Simulation summary

PBEsol run on Mn-Ni-Cu compound Mn2Ni3Cu3 in R32, #155 finished: net moment = 0.98 μB/atom
PBEsol run on Ca-Ni-Zn compound Ca3Ni7Zn2 in C2/m, #12, Cu dopant on a Zn site (Cu_Zn), on 1 of 6 sublattice sites finished: density of states within about 0.4 eV of the Fermi level = 0.772 states/eV per atom
r2SCAN run on Ru-Co-Al compound RuCo5Al6 in Cmmm, #65 finished: energy of formation = -0.59 eV/atom
HSE06 run on In2AlGa2As4Sb in Cm, #8 finished: calculated band gap = 0.94 eV
PBEsol run on Rh-Ni-In compound Rh5NiIn6 in P2/m, #10, neutral Ni on the In site (Ni_In) (next to 6 In, 2 Ni and 6 Rh), 24-atom host supercell, chemical potentials taken from the elemental phases finished: defect formation energy = 1.17 eV
HSE06 run on V-Rh compound V7Rh in Im-3m, #229, Ru dopant on a Rh site (Ru_Rh), on 1 of 4 sublattice sites finished: density of states within about 0.4 eV of the Fermi level = 0.943 states/eV per atom
HSE06 run on Mo-Co-Ga compound MoCoGa in F-43m, #216 finished: calculated widest gap near the Fermi level = 0.319 eV, calculated gap between filled and empty levels = 0.319 eV
HSE12s run on HfSeTe in Pm, #6, two-dimensional structure, 1-layer-thick film (remark: doubtful) finished: calculated smallest direct gap = 0.330 eV
r2SCAN run on Ca6AuSb2 in P-62m, (10-10) surface, 7.1 Å film finished: surface energy = 0.61 J/m2
rev-vdW-DF2 run on La-Ir-In compound LaIrIn2 in Cmcm, #63 (remark: doubtful: it includes the strain energy of another functional's geometry) finished: energy of formation = -0.51 eV/atom
r2SCAN+SOC run on titanium germanide (Ti3Ge) in I4/mmm, #139 finished: density of states within about 0.4 eV of the Fermi level = 1.008 states/eV per atom
TASK run on Al2PSb in Cm, #8, As dopant on a Sb site (As_Sb) (site 1 of 3), 16.7% As-doped finished: calculated widest gap near the Fermi level = 1.615 eV, calculated gap between filled and empty levels = 1.615 eV